Calculated properties

With HSE06 hybrid DFT, we obtain for a complex of an Y dopant on a Hf site and a missing O atom in hafnium silicate (HfSiO4) [I41/amd] (charge 0, spin 1/2, about Cs symmetry, nucleus: O with 1 Si at 1.62 Å and 2 Hf at 2.13 to 2.29 Å, 1.62 Å from the atom with the most spin, mean of 2 alike) (remark: this charge is never the stable one) an integrated p spin density inside the atomic PAW sphere of 0.045 electrons.